formula & space group & case & theory & remark & result \\
\hline
Br$_6$OsTl & R$\bar{3}$m, rhombohedral & +0.75% axial strain in the [11$\bar{2}$0] direction & r2SCAN meta-GGA & - & lattice constant c 8.512 Å; crystal density 5.622 g/cm3; mean distance to the closest neighbouring atom 2.590 Å; min. Br–1NN distance 2.466 Å; first-shell Br bond distance (max.) 2.467 Å \\
Hf3Rh & Cmcm & on the lattice of Ti3Rh & GGA-PBEsol & - & D(E) averaged from about 0.2 eV below to about 0.2 eV above E$_F$ 0.793 states/eV per atom; arithmetic mean of the Voigt and Reuss shear moduli 85.46 GPa; Hill-averaged Young's modulus 234.0 GPa; Hill-averaged Poisson ratio 0.369; longitudinal sound speed in the polycrystalline material 4.859 km/s; shear sound speed (polycrystalline) 2.212 km/s \\
Ga2Se2Te & I41md & +1.5% biaxial strain in the (001) plane & r²SCAN+D3(BJ) & doubtful & directional harmonic mean hole mass ⟨1/m$_h$*⟩⁻¹ 0.544 m₀ \\
Au$_3$MnNaTe$_4$ & P$\bar{4}$3m, cubic & in the unit cell of NaAu$_3$TiTe$_4$ & HSE06 hybrid DFT & - & degree of spin polarisation around E$_F$ 42.49 %; largest local magnetic moment (spin contribution) 4.255 μ_B \\
GaAl4As5 & I-4m2 & +2% uniaxial strain along [110], other dimensions held & HSE06 hybrid DFT & - & mean distance to the closest neighbouring atom 2.472 Å; min. Ga–1NN distance 2.477 Å; first-shell Ga bond distance (max.) 2.477 Å \\
CdPb$_4$S$_5$ & I4, tetragonal & - & r2SCAN meta-GGA & - & electron effective mass 0.23 m₀ \\
Cs$_2$H$_6$Si & Fm$\bar{3}$m, cubic & - & PET-OMAD-S (machine-learned potential) & - & frequency of the lowest Γ-point optical mode (negative values denote imaginary frequencies) 66.92 cm-1 \\
KTlO & C2/m & -3.6% uniaxial strain along [010], other dimensions held & TASK & - & calculated minimum direct energy gap 3.285 eV \\
Ir3Zn4 & R-3m & - & HSE06 hybrid DFT & without LO-TO splitting & highest optical phonon frequency at Γ 241 cm-1 \\
HfGe2 & P6/mmm & - & WC & - & D(E) averaged from about 0.2 eV below to about 0.2 eV above E$_F$ 0.511 states/eV per atom; average band velocity magnitude at E$_F$ 7.045 10⁵ m/s \\
Al$_5$B$_2$InN$_8$ & P3m1, trigonal & - & r2SCAN meta-GGA & - & calculated minimum direct energy gap 1.288 eV \\
BaScIn2O6 & R-3 & - & SCAN & doubtful: it includes the strain energy of another functional's geometry & ΔE$_f$ -2.28 eV atom⁻¹ \\
ordered TaGa$_{0.75}$Al$_{0.25}$ & Pmm2, orthorhombic & +0.5% axial strain in the [001] direction & r2SCAN meta-GGA & - & D(E) averaged from about 0.2 eV below to about 0.2 eV above E$_F$ 0.224 states/eV per atom; E$_{strain}$ 0.308 meV/atom; tension-positive uniaxial stress 1.183 GPa \\
AsHf$_6$Sn$_2$ & P$\bar{6}$2m, hexagonal & - & PET-OMat-S (machine-learned potential) & - & elastic constant C$_{44}$ 67.18 GPa; Hill-averaged Poisson ratio 0.311; longitudinal sound speed in the polycrystalline material 3.912 km/s; shear sound speed (polycrystalline) 2.050 km/s; Debye temperature from elastic constants 246.2 K \\
CPbTm$_3$ & Pm$\bar{3}$m, cubic & - & r2SCAN meta-GGA & - & D(E) averaged from about 0.2 eV below to about 0.2 eV above E$_F$ 2.348 states/eV per atom; degree of spin polarisation around E$_F$ -96.58 %; largest local magnetic moment (spin contribution) 1.627 μ_B \\
MnRh2Cu6 & C2/m & - & GGA-PBEsol & - & ΔE$_f$ 0.01 eV atom⁻¹ \\